Ge-I, Y at a substitutional site, at the measured lattice, charge 0, spin 1/2, about C3v symmetry, nucleus: Ge with 3 Ge at 2.41 to 2.61 Å and 1 Y at 2.69 Å, 3.51 Å from the atom with the most spin, mean of 3 alike / PBEsol on HSE06 geometries (remark: this charge is never the stable one; probably depends on the cell's size; sensitive to the k-mesh) / local spin population from Voronoi analysis: 0.042 electrons
amorphous In-Ga mixed oxide with a molar In-to-Ga ratio of 1:1, O atom (bonded to 2 In and 1 Ga; 2.05 Å from the defect) at an O vacancy (charge +2; the missing O was bonded to 2 In and 2 Ga; nearest metals Ga at 2.0 Å, Ga at 2.1 Å, In at 2.4 Å, In at 2.5 Å and Ga at 3.2 Å) / LAK on r2SCAN geometries (remark: such values missed their lab check; a learned potential made the glass) / nuclear quadrupole coupling constant C_Q of ¹⁷O: 5.88 MHz
gaseous PbOCl2, name: dichlorooxolead / binary-encounter-Bethe (BEB) theory on G0W0 levels//ωB97X-D3(BJ) (remark: not checked against measurements; too low, as an outer core shell is left out) / total electron-impact ionization cross section at 100 eV: 11.6 Å² / total electron-impact ionization cross section at 200 eV: 9.01 Å² / total electron-impact ionization cross section at 500 eV: 5.21 Å² / total electron-impact ionization cross section at 1000 eV: 3.13 Å²
the aqueous oxidation of the Si-Si bond of Si(SiH3)2F-SiH3 (a cluster model of silicon) by H2O2 with HF, 3 further explicit waters, etchant at 1 mol/L, its parts already together, multistep oxidation / PBE0-D3(BJ)/SMD//B3LYP-D4 (remark: this method missed its lab check) / free energy of the pre-reaction complex with respect to the isolated reactants at 25 °C: 27.0 kJ mol⁻¹ / first transition-state free energy with respect to infinitely separated reactants (silicon–oxygen bond formation and hydrogen transfer, 25 °C): 51.4 kJ mol⁻¹ / ΔG_IM relative to the sum of the isolated reactants (adduct intermediate, T = 25 °C): 51.1 kJ mol⁻¹ / free energy of the second transition state (formation of the Si-O bond, cleavage of the Si-Si and O-O bonds and 3 hydrogen transfers) with respect to the isolated reactants at 25 °C: 83.0 kJ mol⁻¹ / G(product complex) − G(separated reactants) at 25 °C: -470.4 kJ mol⁻¹
gaseous Mo(HCOO)Br3 / ωB97M-V//ωB97X-D3(BJ) / lowest-energy spin multiplicity: 3
cyclo[CCH(O)CH2CH2CCHCHCH2]* + O* → cyclo[CCH(O)CH2CH2CCHCHCH]* + OH* on Rh(100) / r2SCAN+rVV10//rev-vdW-DF2 (remark: the same calculation in rev-vdW-DF2 missed its lab check) / activation energy relative to the separately adsorbed reactants: 1.18 eV
quartz (O2Si) (space group P3221), complex formed by a C-for-Si substitution and a Zr-for-Si substitution, charge +1, spin 1/2, about C1 symmetry, nucleus: Si with 4 O at 1.60 to 1.68 Å, 1.68 Å from the atom with the most spin / DD-PBE0 on HSE06 geometries / local spin population from Voronoi analysis: -0.006 electrons
tetragonal N3Ta4 (space group I4/mmm), Nb diffusing interstitially, vacancy-ordered rock-salt structure / DFT (r2SCAN) / QTAIM charge of Nb in the ground-state configuration: 1.08 e / magnetic moment of Nb in the lowest-energy state: 0 μB / defect relaxation volume in the ground state: 21.4 Å3 / shortest Nb-N distance in the lowest-energy state: 2.08 Å / shortest Nb-Ta distance in the lowest-energy state: 2.36 Å